bimolecular surface reaction of MoO$_2$Br$_2$ and SiH$_3$ adsorbates to MoO$_2$Br and SiH$_3$Br adsorbates on the (111) face of molybdenum by RPBE//rev-vdW-DF2 (remark: only an estimate, as no saddle converged) => activation barrier with respect to the separately adsorbed reactants 1.98 eV